DFT results

Task: estimate the LAK with a full core hole on r2SCAN geometries result for an O atom (neighbours In at 2.00 Å (which has 5 O), In at 2.04 Å (6 O), In at 2.19 Å (6 O)) in amorphous In-Ga oxide (In:Ga = 2:1) (defect-free, quenched sample 8, 1 eV broadening, energy scale calibrated to ZnO's measured peak) (remark: such values missed their lab check; a learned potential made the glass).
Answer: O K-edge XANES onset energy at σ = 0.25 Mb 531.46 eV, O K-edge XAS centroid (528–548 eV) 538.43 eV, energy position of peak 1 of 4 in the O K-edge X-ray absorption near-edge structure 533.1 eV, photon energy of O K-edge absorption peak 2 of 4 536.1 eV, O K-edge XANES peak position (peak 3 of 4) 537.9 eV and 4th peak energy in O K-XANES (of 4 peaks) 544.8 eV

Task: estimate the LAK with a full core hole on r2SCAN geometries result for an O atom (neighbours Ga at 1.80 Å (which has 4 O), Zn at 1.94 Å (5 O), Zn at 1.96 Å (4 O)) in amorphous gallium zinc oxide with an atomic Ga:Zn ratio of 1:1 (non-defective cell, melt-quench realization 2, spectrum broadened by 1 eV, photon energies calibrated using the experimental ZnO peak) (remark: such values missed their lab check; a learned potential made the glass).
Answer: O K-edge XANES onset energy at σ = 0.25 Mb 532.02 eV, O K-edge XAS centroid (528–548 eV) 538.70 eV, energy position of peak 1 of 3 in the O K-edge X-ray absorption near-edge structure 534.0 eV, photon energy of O K-edge absorption peak 2 of 3 539.8 eV and O K-edge XANES peak position (peak 3 of 3) 542.5 eV

Q: What does LAK with a full core hole on r2SCAN geometries give for an O atom (neighbours In at 2.03 Å (which has 6 O), In at 2.05 Å (6 O), In at 2.10 Å (6 O)) in amorphous multicomponent oxide with In, Ga and Zn cations in a mole ratio of 3:1:1 (non-defective cell, melt-quench realization 8, spectrum broadened by 1 eV, photon energies calibrated using the experimental ZnO peak) (remark: such values missed their lab check; a learned potential made the glass)?
A: The O K-edge XANES onset energy at σ = 0.25 Mb is 531.44 eV, the O K-edge XAS centroid (528–548 eV) is 538.53 eV, the energy position of peak 1 of 4 in the O K-edge X-ray absorption near-edge structure is 532.9 eV, the photon energy of O K-edge absorption peak 2 of 4 is 535.0 eV, the O K-edge XANES peak position (peak 3 of 4) is 538.1 eV and the 4th peak energy in O K-XANES (of 4 peaks) is 540.5 eV.

Q: What does r2SCAN with a full core hole give for an O atom (neighbours Ga at 2.04 Å (which has 5 O), In at 2.13 Å (5 O), Ga at 2.17 Å (5 O), In at 2.18 Å (5 O)) in amorphous multicomponent oxide with In, Ga and Zn cations in a mole ratio of 2:3:1 (quench 6, defect-free, rearranged to lower energy, 1 eV broadening, energies calibrated to expt. ZnO peak) (remark: such values missed their lab check; a learned potential made the glass)?
A: The O K-edge XANES onset energy at σ = 0.25 Mb is 531.94 eV, the O K-edge XAS centroid (528–548 eV) is 538.63 eV, the energy position of peak 1 of 3 in the O K-edge X-ray absorption near-edge structure is 533.3 eV, the photon energy of O K-edge absorption peak 2 of 3 is 538.8 eV and the O K-edge XANES peak position (peak 3 of 3) is 545.0 eV.

Q: What does LAK with a full core hole on r2SCAN geometries give for an O atom (neighbours Ga at 1.84 Å (which has 4 O), In at 2.10 Å (6 O), In at 2.17 Å (5 O)) in amorphous indium gallium oxide with an atomic In:Ga ratio of 1:5 (non-defective cell, melt-quench realization 5, spectrum broadened by 1 eV, photon energies calibrated using the experimental ZnO peak) (remark: such values missed their lab check; a learned potential made the glass)?
A: The O K-edge XANES onset energy at σ = 0.25 Mb is 531.77 eV, the O K-edge XAS centroid (528–548 eV) is 538.47 eV, the energy position of peak 1 of 4 in the O K-edge X-ray absorption near-edge structure is 533.1 eV, the photon energy of O K-edge absorption peak 2 of 4 is 535.3 eV, the O K-edge XANES peak position (peak 3 of 4) is 537.9 eV and the 4th peak energy in O K-XANES (of 4 peaks) is 544.0 eV.

Q: What does r2SCAN with a full core hole give for an O atom (neighbours In at 2.06 Å (which has 4 O), In at 2.10 Å (5 O), In at 2.21 Å (6 O); 2.65 Å from the defect) at an O vacancy (charge +2; the missing O was bonded to 3 In; nearest metals In at 2.1 Å, In at 2.2 Å, In at 2.5 Å, In at 3.4 Å and In at 3.8 Å) in amorphous In2O3 (1 eV broadening, energy scale calibrated to ZnO's measured peak) (remark: such values missed their lab check; a learned potential made the glass)?
A: The O K-edge XANES onset energy at σ = 0.25 Mb is 530.65 eV, the O K-edge XAS centroid (528–548 eV) is 537.93 eV, the energy position of peak 1 of 2 in the O K-edge X-ray absorption near-edge structure is 533.1 eV and the photon energy of O K-edge absorption peak 2 of 2 is 539.1 eV.

Task: estimate the r2SCAN with half a core hole result for an O atom (neighbours Ga at 1.86 Å (which has 5 O), Ga at 1.86 Å (5 O), Ga at 2.05 Å (6 O)) in amorphous In-Ga-Zn oxide (In:Ga:Zn = 1:3:2) (defect-free, quenched sample 5, 1 eV broadening, energy scale calibrated to ZnO's measured peak) (remark: such values missed their lab check; a learned potential made the glass).
Answer: O K-edge XANES onset energy at σ = 0.25 Mb 532.12 eV, O K-edge XAS centroid (528–548 eV) 539.41 eV, energy position of peak 1 of 2 in the O K-edge X-ray absorption near-edge structure 534.2 eV and photon energy of O K-edge absorption peak 2 of 2 540.6 eV

Task: estimate the LAK with a full core hole on r2SCAN geometries result for an O atom (of a hydroxyl; neighbours Ga at 1.89 Å (which has 4 O), Zn at 2.03 Å (4 O), Zn at 2.13 Å (5 O); H at 1.018 Å; 1.02 Å from the defect) at interstitial H (charge +1; as a hydroxyl; nearest metals Ga at 2.2 Å, Zn at 2.4 Å, Zn at 2.4 Å, Zn at 2.5 Å and In at 2.7 Å) in a-InGaZnO4 obtained at a quenching rate of 3 K ps⁻¹ (1 eV broadening applied, energy calibrant: measured ZnO peak) (remark: such values missed their lab check; a learned potential made the glass).
Answer: O K-edge XANES onset energy at σ = 0.25 Mb 534.14 eV, O K-edge XAS centroid (528–548 eV) 540.03 eV and E_peak of the O K-edge absorption (single peak) 539.4 eV

Task: estimate the LAK with a full core hole on r2SCAN geometries result for an O atom (neighbours Ga at 1.86 Å (which has 5 O), Ga at 1.90 Å (5 O), In at 2.27 Å (6 O)) in amorphous In-Ga-Zn oxide (In:Ga:Zn = 3:2:1) (defect-free, quenched sample 8, 1 eV broadening, energy scale calibrated to ZnO's measured peak) (remark: such values missed their lab check; a learned potential made the glass).
Answer: O K-edge XANES onset energy at σ = 0.25 Mb 531.74 eV, O K-edge XAS centroid (528–548 eV) 538.93 eV, energy position of peak 1 of 3 in the O K-edge X-ray absorption near-edge structure 533.8 eV, photon energy of O K-edge absorption peak 2 of 3 535.5 eV and O K-edge XANES peak position (peak 3 of 3) 537.6 eV

Task: estimate the r2SCAN with half a core hole result for an O atom (neighbours Ga at 1.91 Å (which has 3 O), Zn at 2.11 Å (4 O), In at 2.12 Å (5 O), In at 2.31 Å (6 O); 2.36 Å from the defect) at an O vacancy (charge 0; the missing O was bonded to 1 In, 1 Ga and 1 Zn; nearest metals Ga at 1.4 Å, In at 1.8 Å, Zn at 2.4 Å, Zn at 3.2 Å and Zn at 3.3 Å) in amorphous multicomponent oxide with In, Ga and Zn cations in a mole ratio of 1:1:2 (1 eV broadening applied, energy calibrant: measured ZnO peak) (remark: such values missed their lab check; a learned potential made the glass).
Answer: O K-edge XANES onset energy at σ = 0.25 Mb 531.04 eV, O K-edge XAS centroid (528–548 eV) 538.75 eV, energy position of peak 1 of 4 in the O K-edge X-ray absorption near-edge structure 532.4 eV, photon energy of O K-edge absorption peak 2 of 4 536.8 eV, O K-edge XANES peak position (peak 3 of 4) 538.7 eV and 4th peak energy in O K-XANES (of 4 peaks) 544.8 eV

Q: What does LAK with a full core hole on r2SCAN geometries give for an O atom (neighbours Ga at 1.80 Å (which has 4 O), Ga at 1.83 Å (4 O), In at 2.22 Å (4 O); 3.0 Å from the defect) at an O vacancy (charge 0; the missing O was bonded to 1 In and 3 Ga; nearest metals In at 1.8 Å, Ga at 1.9 Å, Ga at 2.3 Å, Ga at 2.3 Å and Ga at 3.2 Å) in amorphous indium gallium oxide with an atomic In:Ga ratio of 1:2 (1 eV broadening applied, energy calibrant: measured ZnO peak) (remark: such values missed their lab check; a learned potential made the glass)?
A: The O K-edge XANES onset energy at σ = 0.25 Mb is 532.12 eV, the O K-edge XAS centroid (528–548 eV) is 538.99 eV, the energy position of peak 1 of 4 in the O K-edge X-ray absorption near-edge structure is 534.3 eV, the photon energy of O K-edge absorption peak 2 of 4 is 536.6 eV, the O K-edge XANES peak position (peak 3 of 4) is 541.2 eV and the 4th peak energy in O K-XANES (of 4 peaks) is 547.2 eV.

Task: estimate the LAK with a full core hole on r2SCAN geometries result for an O atom (neighbours Zn at 2.01 Å (which has 4 O), Zn at 2.04 Å (5 O), Zn at 2.09 Å (4 O), In at 2.21 Å (5 O)) in amorphous In-Zn oxide (In:Zn = 1:2) (defect-free, quenched sample 4, 1 eV broadening, energy scale calibrated to ZnO's measured peak) (remark: such values missed their lab check; a learned potential made the glass).
Answer: O K-edge XANES onset energy at σ = 0.25 Mb 531.62 eV, O K-edge XAS centroid (528–548 eV) 538.07 eV, energy position of peak 1 of 3 in the O K-edge X-ray absorption near-edge structure 534.0 eV, photon energy of O K-edge absorption peak 2 of 3 537.5 eV and O K-edge XANES peak position (peak 3 of 3) 541.6 eV

Task: estimate the r2SCAN with half a core hole result for an O atom (neighbours In at 2.10 Å (which has 4 O), In at 2.17 Å (4 O), In at 2.18 Å (6 O), In at 2.25 Å (7 O); 2.7 Å from the defect) at an O vacancy (charge 0; the missing O was bonded to 4 In; nearest metals In at 1.7 Å, In at 2.2 Å, In at 2.4 Å, In at 2.8 Å and In at 3.3 Å) in amorphous In-Ga oxide (In:Ga = 3:1) (1 eV broadening, energy scale calibrated to ZnO's measured peak) (remark: such values missed their lab check; a learned potential made the glass; it may ionize in a larger cell).
Answer: O K-edge XANES onset energy at σ = 0.25 Mb 530.78 eV, O K-edge XAS centroid (528–548 eV) 538.29 eV, energy position of peak 1 of 3 in the O K-edge X-ray absorption near-edge structure 533.6 eV, photon energy of O K-edge absorption peak 2 of 3 537.8 eV and O K-edge XANES peak position (peak 3 of 3) 541.9 eV

Task: estimate the r2SCAN with a full core hole result for an O atom (neighbours Ga at 1.86 Å (which has 4 O), Zn at 1.88 Å (4 O), Zn at 2.00 Å (4 O)) in amorphous gallium zinc oxide with an atomic Ga:Zn ratio of 1:2 (non-defective cell, melt-quench realization 2, spectrum broadened by 1 eV, photon energies calibrated using the experimental ZnO peak) (remark: such values missed their lab check; a learned potential made the glass).
Answer: O K-edge XANES onset energy at σ = 0.25 Mb 532.14 eV, O K-edge XAS centroid (528–548 eV) 538.59 eV, energy position of peak 1 of 2 in the O K-edge X-ray absorption near-edge structure 536.3 eV and photon energy of O K-edge absorption peak 2 of 2 543.4 eV

Q: What does LAK with a full core hole on r2SCAN geometries give for a hydroxyl's O at interstitial H (charge +1) in amorphous indium zinc oxide with an atomic In:Zn ratio of 1:1 (remark: such values missed their lab check; a learned potential made the glass; some sites aren't minima in HSE06; some sites include a lasting rearrangement of the glass)?
A: The photon energy at which the O K-edge absorption cross-section rises to 0.25 Mb (mean of 28 sites, 1 eV broadening, calibrated on the experimental ZnO peak) is 533.21 eV, the lowest site-resolved O K-edge NEXAFS onset (28 sites, threshold of 0.25 Mb, spectra broadened by 1 eV and calibrated to the experimental peak of ZnO) is 532.38 eV, the onset energy E_onset of the O K absorption edge at 0.25 Mb (largest of 28 site values, 1 eV broadening, calibrated against the measured ZnO peak) is 533.94 eV, the 1σ spread in the O K-edge onset energy across 28 sites is 0.40 eV, the average O K-edge NEXAFS onset energy (9 sites each bonded to 2 In and 1 Zn, 0.25 Mb cross-section criterion, 1 eV broadening, aligned using the experimental ZnO peak) is 533.15 eV and the 8-site average of the K-shell photoabsorption threshold E_th of O in 3-fold In coordination (0.25 Mb crossing, 1 eV smearing, calibrated to the experimental ZnO peak position) is 532.92 eV.

Task: estimate the LAK with a full core hole on r2SCAN geometries result for an O atom (neighbours Zn at 1.98 Å (which has 4 O), Zn at 2.04 Å (4 O), In at 2.18 Å (5 O), In at 2.26 Å (5 O); 2.41 Å from the defect) at an O vacancy (charge +2; the missing O was bonded to 2 In and 1 Zn; nearest metals Zn at 2.2 Å, In at 2.6 Å, In at 2.6 Å, Zn at 2.9 Å and In at 3.1 Å) in amorphous multicomponent oxide with In, Ga and Zn cations in a mole ratio of 3:1:2 (1 eV broadening applied, energy calibrant: measured ZnO peak) (remark: such values missed their lab check; a learned potential made the glass).
Answer: O K-edge XANES onset energy at σ = 0.25 Mb 531.85 eV, O K-edge XAS centroid (528–548 eV) 538.14 eV, energy position of peak 1 of 2 in the O K-edge X-ray absorption near-edge structure 534.7 eV and photon energy of O K-edge absorption peak 2 of 2 546.9 eV

Task: estimate the r2SCAN with half a core hole result for an O atom (neighbours Ga at 1.81 Å (which has 4 O), Zn at 1.98 Å (4 O), In at 2.06 Å (5 O)) in amorphous multicomponent oxide with In, Ga and Zn cations in a mole ratio of 1:2:1 (non-defective cell, melt-quench realization 5, spectrum broadened by 1 eV, photon energies calibrated using the experimental ZnO peak) (remark: such values missed their lab check; a learned potential made the glass).
Answer: O K-edge XANES onset energy at σ = 0.25 Mb 531.55 eV, O K-edge XAS centroid (528–548 eV) 539.04 eV, energy position of peak 1 of 2 in the O K-edge X-ray absorption near-edge structure 535.5 eV and photon energy of O K-edge absorption peak 2 of 2 538.5 eV

Task: estimate the r2SCAN with half a core hole result for an O atom (neighbours Ga at 1.79 Å (which has 4 O), In at 2.05 Å (5 O), In at 2.22 Å (6 O)) in amorphous multicomponent oxide with In, Ga and Zn cations in a mole ratio of 4:1:1 (non-defective cell, melt-quench realization 5, spectrum broadened by 1 eV, photon energies calibrated using the experimental ZnO peak) (remark: such values missed their lab check; a learned potential made the glass).
Answer: O K-edge XANES onset energy at σ = 0.25 Mb 531.94 eV, O K-edge XAS centroid (528–548 eV) 538.98 eV, energy position of peak 1 of 3 in the O K-edge X-ray absorption near-edge structure 534.0 eV, photon energy of O K-edge absorption peak 2 of 3 536.7 eV and O K-edge XANES peak position (peak 3 of 3) 545.1 eV

Task: estimate the LAK with a full core hole on r2SCAN geometries result for an O atom (neighbours In at 2.16 Å (which has 5 O), In at 2.21 Å (6 O), In at 2.27 Å (6 O), In at 2.29 Å (6 O)) in amorphous In-Zn oxide (In:Zn = 5:1) (defect-free, quenched sample 4, 1 eV broadening, energy scale calibrated to ZnO's measured peak) (remark: such values missed their lab check; a learned potential made the glass).
Answer: O K-edge XANES onset energy at σ = 0.25 Mb 531.47 eV, O K-edge XAS centroid (528–548 eV) 537.98 eV, energy position of peak 1 of 2 in the O K-edge X-ray absorption near-edge structure 533.5 eV and photon energy of O K-edge absorption peak 2 of 2 537.4 eV

Q: What does r2SCAN with a full core hole give for an O atom (of a hydroxyl; neighbours Ga at 1.92 Å (which has 4 O), Ga at 1.95 Å (5 O); H at 0.993 Å; 0.99 Å from the defect) at interstitial H (charge +1; as a hydroxyl; nearest metals Ga at 2.3 Å, Ga at 2.4 Å, Ga at 2.7 Å, Ga at 2.9 Å and Ga at 3.0 Å) in amorphous gallium zinc oxide with an atomic Ga:Zn ratio of 5:1 (1 eV broadening applied, energy calibrant: measured ZnO peak) (remark: such values missed their lab check; a learned potential made the glass)?
A: The O K-edge XANES onset energy at σ = 0.25 Mb is 534.15 eV, the O K-edge XAS centroid (528–548 eV) is 539.58 eV, the energy position of peak 1 of 2 in the O K-edge X-ray absorption near-edge structure is 535.8 eV and the photon energy of O K-edge absorption peak 2 of 2 is 538.4 eV.

Q: What does r2SCAN with half a core hole give for an O atom (of a hydroxyl; neighbours In at 2.11 Å (which has 6 O), Zn at 2.13 Å (5 O); H at 1.008 Å; 1.01 Å from the defect) at interstitial H (charge +1; as a hydroxyl; nearest metals In at 2.5 Å, In at 2.6 Å, Zn at 2.6 Å, In at 2.7 Å and Zn at 2.7 Å) in amorphous In-Ga-Zn oxide (In:Ga:Zn = 5:1:3) (1 eV broadening, energy scale calibrated to ZnO's measured peak) (remark: such values missed their lab check; a learned potential made the glass)?
A: The O K-edge XANES onset energy at σ = 0.25 Mb is 532.86 eV, the O K-edge XAS centroid (528–548 eV) is 539.88 eV, the energy position of peak 1 of 2 in the O K-edge X-ray absorption near-edge structure is 536.0 eV and the photon energy of O K-edge absorption peak 2 of 2 is 540.7 eV.

Q: What does r2SCAN with a full core hole give for an O atom (neighbours Ga at 1.84 Å (which has 4 O), Ga at 1.88 Å (5 O), Zn at 2.02 Å (5 O), Zn at 2.25 Å (5 O)) in amorphous multicomponent oxide with In, Ga and Zn cations in a mole ratio of 1:1:4 (non-defective cell, melt-quench realization 6, spectrum broadened by 1 eV, photon energies calibrated using the experimental ZnO peak) (remark: such values missed their lab check; a learned potential made the glass)?
A: The O K-edge XANES onset energy at σ = 0.25 Mb is 532.45 eV, the O K-edge XAS centroid (528–548 eV) is 539.01 eV, the energy position of peak 1 of 2 in the O K-edge X-ray absorption near-edge structure is 535.1 eV and the photon energy of O K-edge absorption peak 2 of 2 is 539.5 eV.

Task: estimate the r2SCAN with half a core hole result for an O atom (neighbours Ga at 1.80 Å (which has 4 O), Zn at 1.92 Å (4 O), Zn at 1.93 Å (5 O)) in amorphous gallium zinc oxide with an atomic Ga:Zn ratio of 2:1 (non-defective cell, melt-quench realization 2, spectrum broadened by 1 eV, photon energies calibrated using the experimental ZnO peak) (remark: such values missed their lab check; a learned potential made the glass).
Answer: O K-edge XANES onset energy at σ = 0.25 Mb 532.22 eV, O K-edge XAS centroid (528–548 eV) 539.04 eV, energy position of peak 1 of 2 in the O K-edge X-ray absorption near-edge structure 538.4 eV and photon energy of O K-edge absorption peak 2 of 2 546.5 eV

Q: What does LAK with a full core hole on r2SCAN geometries give for the mean spectrum of 8 random O atoms in amorphous multicomponent oxide with In, Ga and Zn cations in a mole ratio of 2:1:3 (non-defective cell, melt-quench realization 3, spectrum broadened by 1 eV, photon energies calibrated using the experimental ZnO peak) (remark: such values missed their lab check; a learned potential made the glass)?
A: The O K-edge XANES onset energy at σ = 0.25 Mb is 532.14 eV, the O K-edge XAS centroid (528–548 eV) is 538.55 eV, the energy position of peak 1 of 2 in the O K-edge X-ray absorption near-edge structure is 534.1 eV and the photon energy of O K-edge absorption peak 2 of 2 is 537.6 eV.